| Compound | Case | Method | Remark | Log10 of the reaction probability per collision from the gas (300 °C, if the layer doesn't block it) |
|---|---|---|---|---|
| decomposition of surface-bound N2H4 to surface-bound NH2NH and H on Ru(0001) with 5.9 coadsorbed O atoms per nm² | periodic surface cell of 1.02 square nanometres | harmonic transition-state theory on RPBE//rev-vdW-DF2 | any barrier to entering the layer is left out | -5.1 |
| reaction Ir(CH2CHCHCH2)(Cp)* → Ir(CH2CHCCH2)(Cp)* + H* on Ir(111) precovered with 7.4 O per nm² | periodic surface cell of 1.61 square nanometres | harmonic transition-state theory on r2SCAN+rVV10//rev-vdW-DF2 | the same calculation in rev-vdW-DF2 missed its lab check on clean surfaces' barriers; any barrier to entering the layer is left out; may be too fast, as any rise to the separated fragments isn't counted | 0.0 |
| elementary step Mo(CO)6* → Mo(CO)5* + CO* on Mo(321) at an H precoverage of 10.8 nm⁻² | periodic surface cell of 1.67 square nanometres | harmonic transition-state theory on RPBE//rev-vdW-DF2 | the saddle has no imaginary mode on a rigid slab; may be too fast, as any rise to the separated fragments isn't counted | -3.9 |
| reaction of 1,3-cyclohexadiene (chd*) to cyclo[CH2CHCHCHCHCH]* + H* on PF3-covered Rh(111) with 3.0 PF3 per nm² | 1.01 nm² cell, chd: 1,3-cyclohexadiene | harmonic transition-state theory on optB88-vdW//rev-vdW-DF2 | the same calculation in rev-vdW-DF2 missed its lab check on clean surfaces' barriers; any barrier to entering the layer is left out; the saddle is mainly another motion than the bond's breaking; may be too fast, as any rise to the separated fragments isn't counted | 0.0 |